Calculated properties

Q: What does HSE06 ΔSCF on r²SCAN geometries give for Bi on Si's site next to interstitial Si in diamond cubic Si [Fd-3m] (charge -1, atom: Bi with 7 Si at 2.52 to 3.24 Å, part of the defect) (remark: such values missed their lab check, which had only other elements; one k-point can split like atoms by about 0.3 eV; the frozen core may make Bi's shifts too large)?
A: The ΔE_B(Bi 4f) relative to Bi_Si (q = +1) is -1.90 eV.